Calculated properties

MoTa₇ in I4/mmm by EAM (force field) => bulk modulus B 198 GPa
NbW2MoS8 in Pmm2, +1.2% shear strain between [001] and [100] by GFN1-xTB (tight binding) => calculated band gap 0.00 eV
NiPt₂Fe in P4/mmm, +0.75% (001) biaxial strain by PET-OMat-S (machine-learned potential) => energy relative to the unstrained structure 1.089 meV/atom, mean in-plane stress σ_∥ (positive = tensile) 1.711 GPa
AgLa₄Se₇ in C2/m by r2SCAN => formation energy from the elements -1.89 eV per atom
MoLa₂MgO₆ in R-3 by LAK => net magnetization 0.20 μB/atom
ordered SrCuSn₀.₅Ge₁.₅ in Amm2 by PET-OMAD-S (machine-learned potential) => bulk modulus B 59 GPa
rhombohedral AlBiO₃ in R3c, +1% (11-20) biaxial strain by HSE06 => volume 11.3 Å³/atom
V₂LuLaO₈ in I-4m2, -2.4% (100) biaxial strain by HSE06 => calculated direct band gap 4.592 eV
ZnHg5S2Te4 in P3m1, on the lattice of CdHg5S2Te4 by r2SCAN => calculated band gap 0.00 eV
ordered Hf₀.₅Zr₀.₅N in R-3m by PBEsol => formation energy from the elements -1.97 eV per atom
Al₈Ga₄PtAgLa₂ in I4/mmm by PET-OMat-S (machine-learned potential) => bulk modulus B 81 GPa
Ti3Co3GeSi2 in P-6, +3% uniaxial strain along [0001] by r2SCAN => density of states N(E) averaged over approximately E_F ± 0.2 eV 0.608 states/eV per atom, energy relative to the unstrained structure 7.568 meV/atom, applied uniaxial stress (σ > 0 for tension) 6.629 GPa